Computed values

the gas-phase dissociative electron attachment e⁻ + RuF3Cl → RuF3⁻ + Cl was studied in ωB97M-V//ωB97X-D3(BJ) (remark: not checked against measurements; a ground state's spin is unsure), where its thermochemical threshold energy at 0 K equals -0.78 eV. Sc-doped wurtzite GaN with Sc on 16.7% of cation sites (fully relaxed Ga$_{40}$Sc$_{8}$N$_{48}$ supercell, one special quasi-random structure) was studied in HSE (remark: not checked against measurements), where its electromechanical coupling kt² equals 4.2 %. An ordered monolayer of the carboxylic acid C12H22O2 (R-COOH → RCOO* + H*, R = undec-10-enyl, H* on a surface anion) on bare α-Al$_{2}$O$_{3}$(0001) slab (molecular coverage 5.11 nm⁻², 1 per periodic cell) was studied in BEEF-vdW on rev-vdW-DF2 geometries (remark: not checked against measurements), where its reaction energy per molecule (from the uncoated surface and the gas, negative if favourable) equals -2.51 eV. Sc at the Σ7 (21-30)[0001] symmetric tilt grain boundary in hcp Ru (one solute atom per 0.61 nm²) was studied in r²SCAN (remark: only its sign was checked against measurements; the host has moments that may be an artifact), where its Rice-Wang change in the work of separation per solute atom (negative if embrittling) (solute left where the cleavage finds it) equals 0.17 eV and its change in the work of separation per area (solute left where the cleavage finds it) equals 0.04 J/m². V_O defect in amorphous InGaZnO$_{4}$ generated with a cooling rate of 270 K/ps was studied in HISS (remark: a learned potential made the glass; not checked against measurements; some of its traps are shallow in r2SCAN, and may ionise in a larger cell), where its standard deviation over sites of the transition level (+2/0) equals 0.41 eV, its standard deviation over sites of the transition level (+2/0, after any downhill hop at each charge) equals 0.41 eV and its standard deviation over sites of the transition level (+2/0, with both charges kept at one site) equals 0.37 eV. Within r2SCAN with semicore states, an O atom (bonded to 2 Ga and 1 Zn at 1.85 to 1.94 Å) in amorphous InGaZnO_x (In/Ga/Zn molar ratio 1/1/2) (non-defective cell, melt-quench realization 3) (remark: such values missed their lab check; a learned potential made the glass) is found to have a quadrupole coupling C_Q of ¹⁷O of 4.51 MHz. titanium disilicide [Fddd, #70] (C54-type structure, setting with b < a < c, sheared along [010] on the (001) plane, remaining stresses relaxed to zero) was studied in r²SCAN (remark: past the first instability in r2SCAN), where its true shear stress (at 24.5% shear strain) equals 22.4 GPa and its true shear stress (at 28% shear strain) equals 21.9 GPa. Within ωB97M-V//ωB97X-D3(BJ), gaseous AuCl(CO) (name: carbonylchlorogold) (remark: not checked against measurements) is found to have a vertical ionization energy of 10.39 eV, an adiabatic ionization energy of 10.32 eV, a vertical electron affinity of 0.48 eV, an adiabatic electron affinity of 0.80 eV and an anion vertical detachment energy of 1.77 eV. Within harmonic transition-state theory on r2SCAN+rVV10//rev-vdW-DF2, scission of surface-bound CCH$_{2}$CH$_{2}$CCCHCHC into surface-bound CCH$_{2}$CH$_{2}$C and CCHCHC on Ir(111) predosed with O to 5.8 atoms/nm² (supercell area of 1.03 nm²) (remark: the same calculation in rev-vdW-DF2 missed its lab check on clean surfaces' barriers; the layer rearranges into a higher form than its reference, and a lower one may exist; the barrier may be too high, as the path starts above the reactants' lowest state) is found to have a log10 of the forward rate constant in s⁻¹ (200 °C) of -2.8, a log10 of the forward rate constant in s⁻¹ (300 °C) of 0.0 and a log10 of the forward rate constant in s⁻¹ (400 °C) of 2.1. the vapor-phase exchange reaction of Rh(CH$_{2}$CHCH$_{2}$)(CO)$_{2}$ with SiH$_{3}$N(CH$_{3}$)$_{2}$ yielding Rh(N(CH$_{3}$)$_{2}$)(CO)$_{2}$ and SiH$_{3}$CH$_{2}$CHCH$_{2}$ was studied in ωB97X-D3(BJ), where its reaction entropy at 298 K and 1 bar equals 19.4 J/(mol K) and its zero-point contribution to the reaction enthalpy equals -3.1 kJ/mol. Within r2SCAN+rVV10 on rescaled rev-vdW-DF2 geometries, Ga in place of one Ni atom 4.0 Å below the ferromagnetic Ni(111) surface (remark: the same calculation in rev-vdW-DF2 missed its lab check on pure metals) is found to have a substitution energy (Ga taken from gaseous GaH3 minus 3/2 H2, Ni returned to ferromagnetic solid Ni) of -2.51 eV. The Va$_{N}$–Va$_{Ga}$ complex in gallium nitride (ground-state configuration in each charge state) was studied in DD-r2SCAN (remark: not checked against measurements), where its lowest principal value of the elastic dipole (positive if it expands the crystal) (charge -2, Fermi level at the valence band top) equals -5.5 eV, its middle principal value of the elastic dipole (positive if it expands the crystal) (charge -2, Fermi level at the valence band top) equals -5.5 eV and its highest principal value of the elastic dipole (positive if it expands the crystal) (charge -2, Fermi level at the valence band top) equals 2.7 eV.